double perovskite La2CoTiO6: calculated and measured properties

Static dielectric constant
- calculated, r2SCAN+U and HSE06: 30.2
- experiment: 30 (complex perovskite, at microwave frequency)